1. Mg3Gd in Fm-3m, (110) surface, 5.1 Å film: r2SCAN meta-GGA (remark: not the ground state) calculated energy band gap 0.00 eV